[r2SCAN] La2Te (space group Pnma): mass density = 6.23 g/cm^3, formation energy with respect to competing phases = 119 meV atom⁻¹, cohesive energy Ec = 4.48 eV atom⁻¹, total DOS at the Fermi energy = 0.51 per eV per atom
[r2SCAN] TbZnPO (space group P4/nmm) (remark: 4f moments left out): magnetic moment = 0.0 μB/atom
[r2SCAN] AgCuHgSiTe4 (space group I-4), (103) surface plane: surface energy γ = 0.3 J m-2
[r2SCAN] CaCu5 (space group P6/mmm), (30-31) surface plane: electron work function = 3.7 eV
[r2SCAN] La3BiO2 (space group I4/mmm): ΔEf = -2.4 eV atom⁻¹
[r2SCAN] Y4AlN3 (space group P6_3/mmc): magnetic moment = 0.0 μB/atom
[r2SCAN] Tl2SrSe2 (space group P-3m1): magnetic moment = 0.0 μB/atom
[HSE06] RbK2Au3P2 (space group R-3m): calculated direct band gap = 1.66 eV
[HSE06] cubic KClO4: calculated direct band gap = 7.22 eV [measured: KClO4 (Pnma): band gap = 6.0 eV (approximate value)]
[G0W0@r²SCAN] ScHf (space group Pmma), start: r²SCAN: G0W0 electron lifetime at 2 eV = 4.3 fs, mean free path for inelastic scattering of 2 eV electrons at the G0W0 level = 1.0 nm, G0W0 quasiparticle lifetime of holes 2 eV below the Fermi level = 1.8 fs, hole λ_inel (2 eV, G₀W₀) = 0.7 nm, mean free path for inelastic scattering of 5 eV electrons at the G0W0 level = 0.3 nm
[r²SCAN+rVV10] ThPtSn (space group F-43m): ΔEf = -1.2 eV atom⁻¹
[r2SCAN] La6OsO12 (space group R-3) (remark: the magnetic order is undecided): magnetic moment = 0.1 μB/atom
[r²SCAN+rVV10] CuPS (space group Pnma), (011) surface plane: surface energy γ = 0.6 J m-2
[r2SCAN] Sr2CoAl8 (space group P4/mmm): root-mean-square Fermi speed ⟨v_F²⟩^(1/2) = 6.17 10⁵ m/s, Drude plasma frequency for E ∥ a = 4.69 eV, plasma energy along the b direction = 4.69 eV, plasma frequency along the c axis = 2.31 eV
[HSE06] Ba3Lu2O6 (space group P4_2/ncm): calculated band gap = 3.9 eV
[r2SCAN] Ti3Ta2C4 (space group C2/m), (31-2) surface plane: electron work function = 4.0 eV
[r2SCAN] Pd13Ge2 (space group P-1): B0 = 167 GPa
[a calculation of effective masses (r²SCAN on HSE06's structure, without spin-orbit coupling)] Ca3WO6 (space group P2_1/c): splitting between the top two valence bands at the VBM = 0.09 eV
[r2SCAN] ZrNiSi (space group Pnma): B0 = 173 GPa
[HSE06] KSi2N3 (space group Cmc2_1): calculated direct band gap = 5.49 eV
[r²SCAN+rVV10] Sr2AuIn3 (space group Cm): mass density = 7.19 g/cm^3, formation energy with respect to competing phases = 21 meV atom⁻¹, cohesive energy Ec = 3.26 eV atom⁻¹, total DOS at the Fermi energy = 0.48 per eV per atom
[r2SCAN] Cd2V2O7 (space group C2/m): lattice thermal conductivity κa at 300 K from r2SCAN BTE calculations = 2.72 W/(m·K), BTE-calculated b-direction phonon thermal conductivity κph at 300 K in r2SCAN = 2.16 W/(m·K), c-axis lattice thermal conductivity at 300 K from the Boltzmann transport equation with r2SCAN = 2.65 W/(m·K), phonon mean free path at which the normalized cumulative κL reaches 0.5 (BTE with r2SCAN, T = 300 K) = 13.1 nm, isotropic average of the lattice thermal conductivity tensor at 300 K without isotopic disorder (phonon Boltzmann equation, r2SCAN meta-GGA) = 2.54 W/(m·K), four-phonon scattering rate of heat-carrying phonons normalized to their total rate at 300 K (Boltzmann equation, r2SCAN functional) = 18.3 %
[phonons alone in r²SCAN, at 300 K] Cu4Zn3Ga2 (space group P4/mmm): electronic mean free path ℓ at T = 300 K calculated with r²SCAN = 13.5 nm
[r2SCAN] Ga2AlP3 (space group I-4m2), (116) surface plane: surface energy γ = 1.0 J m-2
[r2SCAN] LiSiB (space group P6_3mc): shear elastic modulus = 132 GPa, modulus of elasticity in tension = 290 GPa
[r2SCAN] MgCdGe2As4 (space group I-4): ΔEf = -0.3 eV atom⁻¹
[r2SCAN] GaAl3O6 (space group P-1): B0 = 199 GPa
[r2SCAN] ScCuGa5 (space group P4/mmm): magnetic moment = 0.0 μB/atom
[Boltzmann equation in PET-OMat, on a structure that the potential relaxed and DFT didn't] La2NiTiO6 (space group R-3), temperature: 300: average phonon linewidth as a percentage of frequency at 300 K from a BTE calculation with a machine learning potential (MLP) = 8.90 %
[G0W0@r²SCAN] Sc2CdN (space group Cmcm): G0W0 electron lifetime at 2 eV = 3.5 fs, mean free path for inelastic scattering of 2 eV electrons at the G0W0 level = 0.9 nm, mean free path for inelastic scattering of 5 eV electrons at the G0W0 level = 0.3 nm, G0W0 quasiparticle lifetime of holes 2 eV below the Fermi level = 2.6 fs, hole λ_inel (2 eV, G₀W₀) = 1.37 nm
[r2SCAN] TmTa2B6 (space group P6/mmm): ΔEf = -0.8 eV atom⁻¹
[HSE06] Li2EuSiS4 (space group I-42m): calculated direct band gap = 2.63 eV